First-principles data

crystal & system & method & remark & energy relative to the initial state at s = 0.32 Å [meV per 5-atom cell] & energy relative to the initial state at s = 0.64 Å [meV per 5-atom cell] & energy relative to the initial state at s = 0.97 Å [meV per 5-atom cell] & energy relative to the initial state at s = 1.29 Å [meV per 5-atom cell] & energy relative to the initial state at s = 1.62 Å [meV per 5-atom cell] & energy relative to the initial state at s = 1.95 Å [meV per 5-atom cell] \\
\hline
one-layer GaInSSe2 sheet isostructural with α-In2Se3, atomic layers Se-Ga-S-In-Se counted from the bottom & homogeneous switching, fixed lattice constants, start: fourfold cation beneath, sixfold above, s = all-atom path length, polar state with fourfold cation beneath & r²SCAN+rVV10 & not checked against measurements & 12.4 & 45.5 & 95.0 & 158.5 & 234.4 & 317.7 \\